Calculated properties

TaNbW4 (space group P-3m1), (11-20) surface, 6.8 Å film by optPBE-vdW (remark: doubtful: it includes the strain energy of another functional's geometry) => surface energy 3.13 J/m²
CrHfP (space group Pnma), (001) surface, 14.9 Å film by PBEsol+DMFT => largest lasting moment of a d shell in the paramagnet 0.952 μB, largest instantaneous moment of a d shell 2.151 μB, mass enhancement of the quasiparticles 1.633
Al₃In₄P₆As (space group P1) by r2SCAN meta-GGA => lattice constant a 4.053 Å, lattice constant b 5.743 Å, lattice constant c 14.63 Å
β-Po, (101̄0) surface, 12.4 Å film by SG4 => density of states within about 0.2 eV of the Fermi level 0.403 states/eV per atom
PtZrGe (space group P6₃mc), (112̄0) surface, 6.4 Å film by HSE06 hybrid DFT (remark: doubtful: it includes the strain energy of another functional's geometry) => surface energy 2.15 J/m²
Rh₃IrCa₂ (space group R3̄m) by PBEsol+SOC => density of states within about 0.4 eV of the Fermi level 1.044 states/eV per atom
V₅Se₄ (space group I4/m), Ag-on-vanadium substitution (Ag(V)) (12-fold site), 1 in 15 by r2SCAN meta-GGA => density of states within about 0.4 eV of the Fermi level 0.759 states/eV per atom
In₃N₂P (space group P3m1) by r2SCAN meta-GGA => lattice constant a 3.738 Å, lattice constant c 18.41 Å
V₂UO₆ (space group P3̄1m), (112̄0) surface, 9.9 Å film by DFT (PBEsol) => largest spin moment on one atom 1.179 μB
Rh₂Ru (space group I4/mmm), neutral Ru-site vacancy (V(Ru)), 27-atom cell by DFT (PBEsol) => density of states within about 0.4 eV of the Fermi level 1.150 states/eV per atom
HfZr2NbN4 (space group P2/m), C substituting for N (next to 2 Hf, 1 Nb and 3 Zr), 1 in 16 by DFT (PBEsol) => substitution energy 1.58 eV
BiTaLi₂O₆ (space group R3), W-on-Ta substitution (W(Ta)), 1 in 4 by r2SCAN meta-GGA => lattice constant a 5.223 Å, lattice constant c 14.05 Å, mean distance from the doped site to its 6 nearest neighbours 1.927 Å, change in volume per atom 0.730 %
CrNbMo₂W₂C₆ (space group Cm) by SevenNet-l3i5 (machine-learned potential) => formation energy -0.10 eV per atom
Ir₇Fe₅ (space group Cmmm) by r2SCAN meta-GGA (remark: not the ground state) => density of states within about 0.4 eV of the Fermi level 0.965 states/eV per atom, spin polarisation near the Fermi level -5.27 %, shear modulus (Hill average) 51.61 GPa, Young's modulus (Hill average) 144.9 GPa, largest spin moment on one atom 3.099 μB, Poisson's ratio (Hill average) 0.404
GaInF₆ (space group R3̄), (112̄0) surface, 7.8 Å film by DFT (PBEsol) => surface energy 0.70 J/m²
Cu₅Pt₂Mn (space group Pbam), neutral Pt antisite on the Mn site (Pt(Mn)), 32-atom cell by r2SCAN+rVV10 => density of states within about 0.4 eV of the Fermi level 0.357 states/eV per atom, spin polarisation near the Fermi level -0.80 %, net spin moment of the cell 4.446 μB, largest spin moment on one atom 4.092 μB
VAgLi₂S₃Se (space group Cm) by SCAN (remark: doubtful) => electron effective mass 2.74 electron masses
MgCu2SbS4 (space group I-42m), neutral Mg vacancy, 32-atom cell by DFT (PBEsol) => density of states within about 0.4 eV of the Fermi level 0.277 states/eV per atom
InAuMgCa (space group C2/m), (110) surface, 8.2 Å film by HSE06 hybrid DFT (remark: doubtful: it includes the strain energy of another functional's geometry) => surface energy 0.94 J/m²
AlCuGe (space group F4̄3m) by PET-MAD-S 1.6 (machine-learned potential) => formation energy -0.06 eV per atom
Zn₄Cd₃Se₇ (space group R3) by HSE06 hybrid DFT => calculated widest gap near the Fermi level 1.947 eV, calculated gap between filled and empty levels 1.947 eV
In2Ga5P3Sb4 (space group P1), Zn substituting for Ga (site 3 of 5), 1 in 15 by SOGGA (remark: doubtful: it includes the strain energy of another functional's geometry) => substitution energy 0.41 eV
GaAlV₁₂N₂ (space group R3̄) by r2SCAN meta-GGA => density of states within about 0.4 eV of the Fermi level 0.852 states/eV per atom, energy of mixing from V6GaN and V6AlN in the R-3 structure -1.828 meV/atom
PbRuTeO6 (space group P312), (11-20) surface, 7.9 Å film by DFT (PBEsol) => surface energy 0.58 J/m²